Simulation summary

Formula	Symmetry	expt.	Method	Bulk modulus [GPa]
KCuNiF6	Pnma	-	r2SCAN+U	33
monoclinic Co₂Fe₆VO₈(PO₄)₃	C2	-	r2SCAN+U	144
tetragonal Mn₂CoBe	P4₂/mnm	-	DFT-r2SCAN	110
LiLa3HfTiO9	P-1	-	DFT-r2SCAN	122
cubic Sr₂CoPd₆	Fm-3m	-	DFT-r2SCAN	96
ScRhB	Pbam	-	DFT-r2SCAN	182
orthorhombic CuMoO₄	Pnma	CuMoO4 (α, P-1): bulk modulus = 67 GPa (powder, second-order Birch-Murnaghan fit, B0' fixed at 4, high-pressure XRD)	r2SCAN+U+rVV10	53
orthorhombic CuO	Pbcm	-	r2SCAN+U	119